First-principles data

Within HISS + transition-state theory with a kT/h prefactor, an O vacancy near the interface of amorphous ZrO2 on amorphous SiO2 (2.7 Å into the amorphous ZrO2 from interface 1, total charge +1, reaction: H in the O vacancy → the vacancy + H on a nearby anion) (remark: one path at one site in one model; the products have a lower arrangement; not checked against measurements) is found to have a log10 of the ZPE-corrected reverse rate constant in s⁻¹ at 125 °C of 8.9 and a log10 of the ZPE-corrected reverse rate constant in s⁻¹ at 400 °C of 10.8.

Co on Si's site in B20 CoSi [P213] was studied in RPBE (remark: not checked against measurements), where its minimum principal component of the elastic dipole tensor (positive = expansive) equals 0.7 eV, its second-largest principal component of the elastic dipole tensor (positive if the defect expands the lattice) equals 0.7 eV and its highest principal component of the elastic dipole tensor, P_max (positive for expansion of the host) equals 5.8 eV.

Within r2SCAN meta-GGA, Ru_Zr in m-ZrO2 (lowest-energy configuration for each charge state) (remark: the supercell may bias an open shell's anisotropy; not checked against measurements) is found to have a minimum principal component of the elastic dipole tensor, charge state -1, Fermi level at the valence band maximum (positive for expansion) of -6.4 eV, a middle principal elastic dipole moment at charge -1, Fermi level at VBM (sign convention: positive expands the crystal) of -0.6 eV and a largest elastic dipole eigenvalue at charge -1, Fermi energy at the valence-band maximum (positive if the lattice expands) of 3.2 eV.

Within scalar-relativistic Hartree-Fock, an isolated neutral H–I atom pair (lowest-energy state found, with respect to the isolated atoms) (remark: not checked against measurements) is found to have an interaction energy at a separation of 0.05 Å of 9858.9 eV, an interaction energy at a separation of 0.07 Å of 6151.4 eV, an interaction energy at a separation of 0.1 Å of 3568.6 eV, an interaction energy at a separation of 0.125 Å of 2469.8 eV, an interaction energy at a separation of 0.15 Å of 1806.1 eV and an interaction energy at a separation of 0.2 Å of 1081.2 eV.

Within DD-PBE0 on HSE06 geometries, P on O's site in β-Ga2O3 [C2/m] (charge +2, spin 1/2, on the O site with 3 Ga at a mean 1.91 Å, about C1 symmetry, nucleus: Ga with 5 O at 1.92 to 2.09 Å and 1 P at 2.38 Å, 2.38 Å from the atom with the most spin) (remark: this charge is never the stable one) is found to have a ⁶⁹Ga nuclear quadrupole coupling eQV_zz/h of -15.9 MHz and a spin density integrated over the atom's Voronoi cell of 0.042 electrons.

The reaction Hf(NEtMe)4 → C12H31HfN4* + H* (by C-H scission, on the surface's metal atoms; Hf(NEtMe)4 = tetrakis(ethylmethylamido)hafnium) on Ru(0001), with a quarter layer of O in hcp hollows (2×2) (1.01 nm² cell) was studied in rev-vdW-DF2//r2SCAN+rVV10 (remark: not checked against measurements), where its reaction energy to the adsorbed products relative to the separated reactants (annealed surface) equals -2.37 eV.

Within unimolecular rate theory on PBE0-D3(BJ), gaseous MoCp(CO)2(NO) (10 Pa in 100 Pa N2) (remark: the same calculation in ωB97M-V missed its lab check on main-group rates; a ground state's spin is unsure) is found to have an upper-limit log10 k_tot (k_tot in s⁻¹), single-step unimolecular dissociation, all channels, 100 °C of -13.9, an upper-limit log10 k_tot (k_tot in s⁻¹), single-step unimolecular dissociation, all channels, 200 °C of -7.1, an upper-limit log10 k_tot (k_tot in s⁻¹), single-step unimolecular dissociation, all channels, 300 °C of -2.7, an upper-limit log10 k_tot (k_tot in s⁻¹), single-step unimolecular dissociation, all channels, 400 °C of 0.4 and a temperature at which the maximum estimate of the total one-step unimolecular dissociation rate reaches 0.01 s⁻¹ of 320 °C.

Within r2SCAN+rVV10, t-HfO2:Y (P42/nmc) with 6.25% Y on the cation sublattice and 1.56% charge-compensating V_O on the O sublattice (in-plane lattice fixed to the polar phase's (111) plane at 0% biaxial strain, most stable orientation of this phase, one Hf30Y2O63 special quasirandom structure) (remark: the tetragonal cell is distorted, and is tetragonal only on average) is found to have a Bader charge of Y (average) of 2.26 e, a Bader charge of Hf (average) of 2.73 e and a Bader charge of O (average) of -1.37 e.

the gas-phase dissociative electron attachment e⁻ + Hmmp → (CH3)2COH⁻ + CH2OMe (parent molecule: 1-methoxy-2-methyl-2-propanol) was studied in B2GP-PLYP-D3(BJ)//ωB97X-D3(BJ) (remark: not checked against measurements), where its thermodynamic threshold (T = 0 K) equals 3.54 eV.

Within r2SCAN+rVV10, a surface Ru atom (bonded to H, 6 Al and 4 Ru, and to C of the adsorbate; 0.1 Å above the adsorbate-free surface's top heavy atom; one of 2 alike) beside reacted GaEt3 (split into C2H5Ga (on Al and Ru) and 2 × C2H5 (on Ru)) on pristine RuAl(110) (adsorbed at a surface density of 1.00 × 10¹⁴ per cm²) (remark: other products may be lower) is found to have a Ru-H bond distance of 1.90 Å, a shortest Ru-Al bond distance of 2.53 Å, a largest bonded Ru–Al distance of 2.64 Å, a minimum bond distance r_min(Ru–Ru) of 2.87 Å, a longest Ru–Ru bond length of 3.10 Å and a distance from surface Ru to the bonded C atom of the adsorbate of 2.30 Å.

α-cristobalite SiO2(101) with 4.9 F per nm², after adsorbing 3.7 HF per nm² (1.63 nm² cell) was studied in r2SCAN+rVV10 (remark: a rebuilt layer, which a real surface needn't reach; from a provisional projection), where its mean H-O ICOHP for added H bonded to 1 O equals -9.38 eV and its ⟨ICOBI⟩(H–O), added H, CN_O = 1 equals 0.75.

Within scalar-relativistic CCSD(T), an isolated neutral Se–Sr atom pair (lowest-energy state found, zero impact parameter, as a function of c.m. collision energy) (remark: not checked against measurements; less sure, as one determinant describes the pair poorly) is found to have a turning-point distance for a collision energy of 30 eV of 1.450 Å.

The band of the O-H stretch of OH bonded to two Hf (one mode per cell) at the reacting site after the step O-H* + HfCl4 → O-HfCl3* + HCl on hydroxylated monoclinic HfO2(001), with 7.6 bridging OH per nm² (1.1 nm² cell) was studied in rev-vdW-DF2 (remark: not checked against measurements; the product may have lower forms), where its infrared band strength per cell for out-of-plane polarisation equals 27 km/mol.

Within r2SCAN+rVV10, wurtzite Al0.67Sc0.33N with Ti on 18.8% of the cation sites and compensating vacancies on 6.25% of the cation sites (stress-free, one quasi-random Al20Sc16Ti9N48 cell) is found to have an open-circuit longitudinal sound velocity along the c axis of 7.77 km/s.

the reaction 3 Rh(acac)3(g) + 8 SiH2I2(g) → Rh3Si4(s) + 4 SiI4(g) + 9 CH3CCH(g) + 9 CH2CO(g) + 7/2 H2(g) + 9 H2O(g) (acac: acetylacetonate) was studied in optB88-vdW//rev-vdW-DF2 (remark: this method missed its lab check, putting depositions too far uphill), where its reaction energy without zero-point or thermal corrections equals 23.50 eV, its Gibbs free energy of reaction at 200 °C and 1 bar partial pressure of each gas equals 3.82 eV, its Gibbs free energy of reaction at 300 °C and 1 bar partial pressure of each gas equals 0.07 eV and its Gibbs free energy of reaction at 400 °C and 1 bar partial pressure of each gas equals -3.65 eV.

Mo(NH2)(HF)F3* → Mo(NH2)F3* + HF* on the Mo/N-terminated β-Mo2N(001) surface was studied in rev-vdW-DF2, where its breaking Mo-F bond distance at the TS equals 3.49 Å, its imaginary frequency of the transition state (magnitude, rigid slab) equals 32 cm⁻¹, its transition-state net Bader charge of the adsorbate equals -1.23 e and its ΔE_ZPE‡ for the forward reaction equals -0.01 eV.

Within ωB97M-V//ωB97X-D3(BJ), gaseous OsOCl4 (name: tetrachlorooxoosmium) is found to have an Os 5d weight in the excess-electron MO of the relaxed anion of 53 %, an O 2p weight in the excess-electron MO of the relaxed anion of 29 %, a Cl 3p weight in the excess-electron MO of the relaxed anion of 17 % and an rms radius of the anion orbital holding the extra electron after geometry relaxation of 1.6 Å.

Within rev-vdW-DF2, the reaction Co(iPr-dad)2(g) + 4 SiH3Cl(g) → CoSi2(s) + 8/3 CH3CCH(g) + 2 SiCl2(g) + 2 CH3CN(g) + C2H4(g) + 2 HCN(g) + 32/3 H2(g) (iPr-dad: 1,4-diisopropyl-1,4-diazabutadiene) (remark: this method missed its lab check, putting depositions too far uphill) is found to have a reaction energy without zero-point or thermal corrections of 13.29 eV, a Gibbs free energy of reaction at 200 °C and 1 bar partial pressure of each gas of 0.78 eV, a Gibbs free energy of reaction at 300 °C and 1 bar partial pressure of each gas of -1.43 eV and a Gibbs free energy of reaction at 400 °C and 1 bar partial pressure of each gas of -3.64 eV.

Within rev-vdW-DF2, the reaction WO(OH)Cl2* + H* → WOCl2* + H2O* on Si-terminated tetragonal WSi2(112) (remark: this method puts whole depositions too far uphill; the surface itself rearranges) is found to have an energy of reaction with all species adsorbed separately of 0.90 eV.

Sc-substituted polar orthorhombic Hf0.5Zr0.5O2 with Sc on 6.25% of cation sites and 1.56% of the O sites vacant to compensate it (stress-free boundary conditions, one quasirandom Hf15Zr15Sc2O63 simulation cell, whole-cell polarization switching that swaps polar and spacer layers) was studied in DFT (PBEsol) (remark: not checked against measurements), where its ΔE between final and initial polarization states, E_final − E_initial, with dopants kept on their original sites equals 13.8 meV per formula unit and its spontaneous polarization P_s (half the switched charge along c) equals 50.4 μC/cm².

Within HSE06-D3(BJ)//r2SCAN+rVV10, MoCl5 adsorbed on a full inhibitor layer of acetylacetone (enol) (bound by Hacac + OH* → C5H7O2* + H2O; 2.8 per nm²), less one molecule per cell, on Cu2O(100) with 5.6 bridging OH per nm² (a model of copper's native oxide) (1.43 nm² cell) (remark: not checked against measurements) is found to have an adsorption energy for molecular (undissociated) adsorption, negative if favorable of -2.43 eV.

Within r2SCAN+rVV10, Mn at the coherent Cu(111)/bilayer h-BN interface (site of lowest segregation energy, one solute atom per 0.66 nm², near-coincidence match of 1:1 surface cells, in-plane rotation 0°, misfit accommodated by straining BN 0.7% and 0.7%) (remark: an idealized interface, with no sites tried inside the BN) is found to have a shortest Mn-Cu distance from the solute of 2.57 Å, a shortest Mn-N distance from the solute of 2.79 Å, a shortest Mn-B distance from the solute of 3.20 Å, a Q_Bader(Mn solute) of 0.72 e, a Hirshfeld magnetic moment of the manganese solute of 4.16 μ_B and a Voronoi volume of the Mn solute of 14.5 Å^3.

Within scalar-relativistic PBE0, an isolated neutral Ru–Te atom pair (lowest electronic state found, classical scattering, repulsive part of the potential, vs. center-of-mass energy) (remark: not checked against measurements) is found to have a transport cross section at 100 eV of 5.38 Å², a transport cross section at 300 eV of 3.49 Å², a transport cross section at 1000 eV of 1.94 Å² and a transport cross section at 3000 eV of 1.06 Å².

V_Mo with a neighbouring H adatom in free-standing 1L 2H-MoTe2 was studied in dielectric-dependent range-separated hybrid r2SCAN (remark: such values missed their lab check), where its (+1/+2) CTL above the VBM equals -0.17 eV, its (+1/+2) CTL below the CBM equals 2.07 eV and its Fermi-level position of the +2/+1 charge-state transition, with the vacuum level as zero equals -5.57 eV.